Simulation summary

Ag₃CrS₄ (Pmn2₁) by DFT (r2SCAN) → mean Bader charge (Ag) 0.50 e, mean Bader charge (Cr) 1.37 e, mean Bader charge (S) -0.71 e
spinel LiFeCr₄O₈ by r2SCAN+U → mean Bader charge (Li) 0.90 e, mean Bader charge (Fe) 1.85 e, mean Bader charge (Cr) 1.85 e, mean Bader charge (O) -1.27 e
Sc₃Pd (Cmcm) by DFT (r2SCAN) → mean Bader charge (Sc) 0.91 e, mean Bader charge (Pd) -2.73 e
PdTeSe₃ (P1̄) by r2SCAN+rVV10 → mean Bader charge (Pd) 0.25 e, mean Bader charge (Te) 0.38 e, mean Bader charge (Se) -0.21 e
Sn2P2S6 (R-3) by r2SCAN+rVV10 → mean Bader charge (Sn) 1.10 e, mean Bader charge (P) 1.27 e, mean Bader charge (S) -0.79 e
Rb₄Pa₃USe₈ (R3̄m) by r2SCAN+rVV10 → mean Bader charge (Rb) 0.77 e, mean Bader charge (Pa) 1.88 e, mean Bader charge (U) 1.77 e, mean Bader charge (Se) -1.31 e
ZrCrSi₂ (Pbam) by DFT (r2SCAN) → mean Bader charge (Zr) 1.47 e, mean Bader charge (Cr) 0.36 e, mean Bader charge (Si) -0.92 e
neodymium metaphosphate (C222₁) by DFT (r2SCAN) → mean Bader charge (Nd) 2.42 e, mean Bader charge (P) 3.89 e, mean Bader charge (O) -1.57 e
Hf2Nb4In3C3 (C2/c) by DFT (r2SCAN) → mean Bader charge (Hf) 1.61 e, mean Bader charge (Nb) 1.19 e, mean Bader charge (In) -0.66 e, mean Bader charge (C) -2.00 e
Al2VO(BO3)2 (R32) by r2SCAN+U → mean Bader charge (Al) 2.58 e, mean Bader charge (V) 1.59 e, mean Bader charge (B) 2.43 e, mean Bader charge (O) -1.66 e
CsK₃ZnSb₂ (P6₃/mmc) by r2SCAN+rVV10 → mean Bader charge (Cs) 0.68 e, mean Bader charge (K) 0.75 e, mean Bader charge (Zn) -0.07 e, mean Bader charge (Sb) -1.43 e
C₁₄H₁₈Cl₂N₂O₂Ti (Cc) by r2SCAN+rVV10 → mean Bader charge (N) -1.36 e, mean Bader charge (H) 0.06 e, mean Bader charge (Ti) 2.22 e, mean Bader charge (C) 0.21 e, mean Bader charge (O) -1.12 e, mean Bader charge (Cl) -0.68 e
Cs₂Hg₃Ti₂S₈ (P1̄) by r2SCAN+rVV10 → mean Bader charge (Cs) 0.84 e, mean Bader charge (Hg) 0.51 e, mean Bader charge (Ti) 1.78 e, mean Bader charge (S) -0.85 e
SrZnGa (C2/m) by DFT (r2SCAN) → mean Bader charge (Sr) 1.32 e, mean Bader charge (Zn) -0.54 e, mean Bader charge (Ga) -0.78 e
GaPSe₂S₂ (P1) by r2SCAN+rVV10 → mean Bader charge (Ga) 1.17 e, mean Bader charge (P) 1.02 e, mean Bader charge (Se) -0.38 e, mean Bader charge (S) -0.71 e
Ni₂MnRhO₆ (R3) by r2SCAN+U → mean Bader charge (Ni) 1.37 e, mean Bader charge (Mn) 1.96 e, mean Bader charge (Rh) 1.59 e, mean Bader charge (O) -1.05 e
ScCuIn₅ (P4/mmm) by DFT (r2SCAN) → mean Bader charge (Sc) 1.39 e, mean Bader charge (Cu) -0.33 e, mean Bader charge (In) -0.21 e
Mo₂Rh₂Pt₅ (C2/m) by DFT (r2SCAN) → mean Bader charge (Mo) 1.13 e, mean Bader charge (Rh) -0.05 e, mean Bader charge (Pt) -0.43 e
LaIrAl₂ (Cmcm) by DFT (r2SCAN) → mean Bader charge (La) 1.42 e, mean Bader charge (Ir) -4.02 e, mean Bader charge (Al) 1.30 e
Rb₃NdTb₂S₆ (C2/m) by r2SCAN+rVV10 → mean Bader charge (Rb) 0.80 e, mean Bader charge (Nd) 1.96 e, mean Bader charge (Tb) 1.97 e, mean Bader charge (S) -1.38 e
UFe2Ni (P4/mmm) by DFT (r2SCAN) → mean Bader charge (U) 0.77 e, mean Bader charge (Fe) -0.13 e, mean Bader charge (Ni) -0.52 e
RbBi₄S₆ (Cmcm) by r2SCAN+rVV10 → mean Bader charge (Rb) 0.82 e, mean Bader charge (Bi) 1.24 e, mean Bader charge (S) -0.96 e
SrNi₂In₅ (Immm) by DFT (r2SCAN) → mean Bader charge (Sr) 1.40 e, mean Bader charge (Ni) -0.64 e, mean Bader charge (In) -0.02 e
La₆Pt₃Ge (P2₁/m) by DFT (r2SCAN) → mean Bader charge (La) 1.32 e, mean Bader charge (Pt) -2.01 e, mean Bader charge (Ge) -1.88 e